{"compound": "amorphous SiO2 bearing 4.1 OH groups per square nanometer", "system": "N atom (in a molecule with no bond to the surface; bonded to 2 C and Si; accepting an H bond from O; one of 2 alike) of intact adsorbed SiH(NMe2)3, 0.69 nm⁻² coverage", "method": "HSE06 ΔSCF on r2SCAN+rVV10 geometries", "remark": "not checked against measurements; one small patch, and a learned potential made the glass; the surface is metastable, as it has a lower form", "core-level N 1s binding-energy shift (relative to N bonded to 2 C and Si in gaseous SiH(NMe2)3) [eV]": 0.61}
{"compound": "a free-standing (100) film of 6 cation layers cut from polar orthorhombic (Pca21) Hf0.5Zr0.5O2", "system": "polar axis c, Hf and Zr in alternate planes, with 2 HF taken up on each face per 26 Å² cell", "method": "HSE06 on r2SCAN+rVV10 geometries", "remark": "not checked against measurements", "surface energy (mean of both faces, relative to the crystal and free HF at 0 K) [J/m²]": -0.81, "energy relative to the bulk monoclinic (P21/c) phase and free HF at 0 K [meV per cation]": -147.5, "energy of the crystal that it was cut from relative to the bulk monoclinic (P21/c) phase [meV per cation]": 66.5, "energy change from the bare film (per HF taken up, negative if favorable) [eV]": -1.795}
{"compound": "osmium monosilicide (OsSi)", "space_group": "Pm-3m, No. 221", "system": "substitutional Os on the Si sublattice paired with a single Si vacancy", "method": "PBEsol + transition-state theory with r2SCAN vibrations", "remark": "the same calculation in r2SCAN missed its lab check on diffusion in compounds; uses lower magnetic states in which it wasn't relaxed", "log10 of the defect's own diffusion coefficient in cm²/s at 300 °C": -16.9}
{"compound": "non-crystalline In–Ga–Zn oxide with [In]:[Ga]:[Zn] = 2:1:1", "system": "O atom (neighbours Ga at 1.80 Å (which has 4 O), Zn at 1.91 Å (4 O), In at 2.19 Å (5 O); 2.47 Å from the defect) at interstitial H (charge -1; as H on metal; nearest metals In at 1.8 Å, Zn at 2.0 Å, In at 2.8 Å, In at 2.9 Å and Ga at 2.9 Å)", "method": "LAK ΔSCF on r2SCAN geometries", "remark": "not checked against measurements; a learned potential made the glass; usually not the lowest form at this charge; without the cell's charged background, about 0.2 eV higher per unit of positive charge", "core-level O 1s binding-energy shift (relative to its element's mean in the defect-free film) [eV]": -0.42}
{"compound": "amorphous In-Zn-O with In:Zn = 1:3", "system": "Zn atom (bonded to 4 O at 2.00 to 2.11 Å), quenched sample no. 4, free of defects", "method": "r2SCAN with semicore states", "remark": "such values missed their lab check; a learned potential made the glass", "quadrupole coupling C_Q of ⁶⁷Zn [MHz]": -18.8}
{"compound": "bare α-Al2O3(0001)", "system": "reaction Al* + TiCl4(g) → [1 Ti in Al's place, with 1 Cl adsorbed]* + AlCl3(g) at a top Al atom (originally bonded to 3 O), 1.37 nm² cell", "method": "rev-vdW-DF2//r2SCAN+rVV10", "remark": "not checked against measurements", "reaction energy of the conversion [eV]": -0.68}
{"compound": "bare C54-TiSi2(001)", "system": "reaction HfCp2Me2 → Hf(C5H5)Me2* + C5H5* (HfCp2Me2 = bis(cyclopentadienyl)dimethylhafnium), 1.57 nm² cell", "method": "RPBE//r2SCAN+rVV10", "remark": "r2SCAN+rVV10 missed its lab check on barriers; other bonds change too; the saddle may be that of another motion; the slab has a lower form", "transition-state energy (relative to the separated reactants) [eV]": 1.06}
{"compound": "Br-doped ZnO (P63mc, 6.25% of O sites substituted, 2.6×10²¹ cm⁻³)", "system": "periodic dopants in charge state q = 0, undoped lattice parameters from r2SCAN, w/o SOC", "method": "TASK on r2SCAN geometries", "remark": "not checked against measurements", "dopant scattering potential for electrons (rms matrix element times cell volume, between states 0.60 Å⁻¹ apart and 1.05 eV from the band edge) [eV Å³]": 88}
{"compound": "gaseous GeH3(NiPr2)", "system": "name: (diisopropylamino)germane", "method": "ωB97M-V//ωB97X-D3(BJ)", "N 2p share of the orbital emptied by vertical ionization [%]": 71, "C 2p share of the orbital emptied by vertical ionization [%]": 14, "H 1s share of the orbital emptied by vertical ionization [%]": 9, "root-mean-square radius of the orbital emptied by vertical ionization [Å]": 1.7}
{"compound": "loss of Br⁻ from CHClBrI on gas-phase electron attachment to leave neutral CHClI", "method": "PBE0-D3(BJ)//ωB97X-D3(BJ)", "remark": "not checked against measurements", "thermochemical threshold energy at 0 K [eV]": -0.83}
{"compound": "cleavage of the WBr3–O bond in gas-phase WOBr3", "method": "B2GP-PLYP-D3(BJ)//ωB97X-D3(BJ)", "remark": "not checked against measurements", "bond dissociation energy at 0 K [eV]": 7.36}
{"compound": "Al in hcp Ru at the symmetric tilt grain boundary with boundary plane (20-21) and rotation axis [1-210]", "system": "Ru-site substitution, d = 1.3 Å from the GB plane, GB area per solute 0.72 nm²", "method": "r²SCAN", "remark": "this method missed its lab check", "segregation energy from a substitutional site in bulk Ru (negative if bound) [eV]": -0.32}
{"compound": "monoclinic hafnium dioxide", "space_group": "P21/c, No. 14", "system": "Hf vacancy, overall spin moment 0 μB when the defect charge is 0, 1 μB when it is -1", "method": "HISS", "mass-weighted displacement ΔQ between the charge states (0/-1) [amu^½ Å]": 5.45, "largest displacement of an atom between the charge states (0/-1) [Å]": 0.81}
{"compound": "gas-phase electron-impact dissociative ionization ZnI2 + e⁻ → I⁺ + ZnI + 2e⁻", "method": "B2GP-PLYP-D3(BJ)//ωB97X-D3(BJ)", "remark": "not checked against measurements", "thermochemical threshold energy at 0 K [eV]": 13.42}
{"compound": "dipolar dissociation (DD) channel e⁻ + InClBr2 → Br⁻ + [InClBr]⁺ + e⁻ (gas phase)", "method": "CCSD(T)//ωB97X-D3(BJ)", "remark": "not checked against measurements", "thermochemical threshold energy at 0 K [eV]": 7.87}
{"compound": "thermal atomic layer deposition of MoSi2 from Mo(CO)6 followed by SiH3Cl on the Si-terminated (112) surface of tetragonal MoSi2", "system": "doses: 10 Pa for 2 s then 100 Pa for 10 s, with 5 s purges", "method": "a mean-field microkinetic model on RPBE//rev-vdW-DF2 (worse than guessing on published processes)", "remark": "this model missed its lab check; the model has no sink for the precursor's carbon, so any that stays limits growth; saturation is unsure, as dense layers rebuild the surface; no growth of MoSi2; that may be false, as this functional puts deposition too far uphill", "net Mo growth per cycle (100 °C) [atoms/nm²]": 0.00, "net Si growth per cycle (100 °C) [atoms/nm²]": 0.00, "net Mo growth per cycle (200 °C) [atoms/nm²]": 0.00, "net Si growth per cycle (200 °C) [atoms/nm²]": 0.00, "net Mo growth per cycle (300 °C) [atoms/nm²]": 0.00, "net Si growth per cycle (300 °C) [atoms/nm²]": 0.00}
{"compound": "gas-phase protolysis Rh(C2H4)2Cp + HI → Rh(C2H4)2I + CpH", "method": "transition-state theory with Eckart tunneling on r2SCAN-D4//ωB97X-D3(BJ)", "remark": "the same calculation in ωB97M-V missed its lab check on rates", "log10 of the rate constant in cm³ molecule⁻¹ s⁻¹ (100 °C, high-pressure limit)": -20.9, "log10 of the rate constant in cm³ molecule⁻¹ s⁻¹ (200 °C, high-pressure limit)": -19.4, "log10 of the rate constant in cm³ molecule⁻¹ s⁻¹ (300 °C, high-pressure limit)": -18.5, "log10 of the rate constant in cm³ molecule⁻¹ s⁻¹ (400 °C, high-pressure limit)": -17.8}
{"compound": "Y-doped, O-deficient tetragonal ZrO2 (P42/nmc) with Y on 12.5% of cation sites and compensating vacancies on 3.12% of O sites", "system": "epitaxially strained to the (001) plane of the polar phase at +2% biaxial strain, in its own lowest-energy orientation, single Zr28Y4O62 SQS", "method": "r2SCAN+rVV10", "remark": "the tetragonal cell is distorted, and is tetragonal only on average", "mean Born effective charge of Y [e]": 3.92, "mean Born effective charge of Zr [e]": 5.27, "mean Born effective charge of O [e]": -2.63}
{"compound": "gaseous RuEt(CO)⁻", "system": "singlet, anion of: carbonyl(ethyl)ruthenium", "method": "ωB97M-V//ωB97X-D3(BJ)", "remark": "a ground state's spin is unsure", "electronic energy of the triplet relative to the singlet [eV]": 0.00}
{"compound": "gaseous CClBr2", "system": "name: dibromochloromethyl radical", "method": "ωB97X-D3(BJ)", "harmonic wavenumber (mode 1 of 6 in ascending order) [cm-1]": 178, "harmonic wavenumber (mode 2 of 6 in ascending order) [cm-1]": 215, "harmonic wavenumber (mode 3 of 6 in ascending order) [cm-1]": 247, "harmonic wavenumber (mode 4 of 6 in ascending order) [cm-1]": 384, "harmonic wavenumber (mode 5 of 6 in ascending order) [cm-1]": 849, "harmonic wavenumber (mode 6 of 6 in ascending order) [cm-1]": 922}
{"compound": "borophosphosilicate glass with three B and two P to 14 Si (modelled as Si28B6P4O75)", "system": "one Cl2 molecule, at one cell's lowest site, centred 2.73 Å from the nearest atom of the undisturbed glass, closest contact Cl to O 2.93 Å", "method": "r2SCAN+rVV10", "remark": "not checked against measurements; the glass is a bond-switching model", "solution energy (from the free gas, negative if bound) [eV]": -0.44, "zero-point correction to the solution energy [eV]": 0.03}
{"compound": "N vacancy near the interface of Al0.25Ga0.75N strained in-plane to the GaN(0001) lattice", "system": "1.6 Å into the Al0.25Ga0.75N from interface 2, the N face, (000-1), of GaN against Al0.25Ga0.75N, at a site bonded to 1 Al + 3 Ga", "method": "HSE06", "remark": "one site in one model; a metastable level; this method missed its lab check", "vertical level above valence band of GaN (charge +2 to +1) [eV]": 1.39, "relaxation energy after the vertical transition (charge +2 to +1) [eV]": 1.00, "vertical level above valence band of GaN (charge +1 to +2) [eV]": -0.33, "relaxation energy after the vertical transition (charge +1 to +2) [eV]": 0.72, "mass-weighted displacement ΔQ between the charge states (+2/+1) [amu^½ Å]": 3.7}
{"compound": "TiO2 in the amorphous state", "system": "reaction Ti-O + H2O → Ti-OH + H-O of one molecule with one Ti-O bond, single reaction site picked for a low TS: breaking bond 1.92 Å, first shell of attacked Ti 5 O, first shell of leaving O 3 Ti, angles to the bond at leaving atom 105° and 114°", "method": "PBE0-D3(BJ) on r2SCAN+rVV10 geometries", "remark": "not checked against measurements; a learned potential made the glass; other bonds change too; the search is unsure in glasses with a metal", "energy of the molecule beside the bond before it reacts (relative to the free gas and the empty glass) [eV]": -0.84}
{"compound": "clean TiN(100) surface", "system": "reaction [C4H7O]* + Ru(chd)(CO)3 → [C4H7O]Ru(chd)(CO)2* + CO (Ru(chd)(CO)3 = tricarbonyl(1,3-cyclohexadiene)ruthenium) at a full inhibitor layer of butanal (bound by butanal → C4H7O* + ½ H2; 5.6 per nm²), less one molecule per cell,, A = 1.78 nm² per cell", "method": "r2SCAN+rVV10", "Bader charge of the reacting O atom at the transition state [e]": -1.24, "Bader charge of the reacting Ru atom at the transition state [e]": 0.84, "Bader charge of the reacting C atom at the transition state [e]": 1.11}